First-principles data

Crystal, Symmetry, System, Method, Remark, E_f [eV/atom]
palladium diarsenide (PdAs2), #139, "two-dimensional crystal, 1 layer", rev-vdW-DF2, doubtful: it includes the strain energy of another functional's geometry, 0.05
SnGeBiSb3Te8, Pm, -, MACE-MPA-0 (machine-learned potential), -, -0.07